## CaLa2Se4 (P4/mmm)
r2SCAN+rVV10 results
formation enthalpy: -2.1 eV per atom